{"formula": "ordered In0.25Al0.75As", "sg": "P-43m, #215", "case": "Zr on the In site, chemically ordered alloy", "xc": "DFT (r2SCAN)", "nearest-neighbor Zr-As distance (charge state +1) [Å]": 2.61, "Zr displacement from the ideal lattice site, charge state +1 [Å]": 0.01, "nearest-neighbor Zr-As distance (charge state 0) [Å]": 2.62, "Zr displacement from the ideal lattice site, charge state 0 [Å]": 0.01}